compound, theory, valence offset (film less substrate) [eV], conduction offset (film less substrate) [eV]
InP(110) [F-43m]/InGaO3(11-20) [P63/mmc] interface, r2SCAN+rVV10 with HSE06 band edges, 2.61, 0.697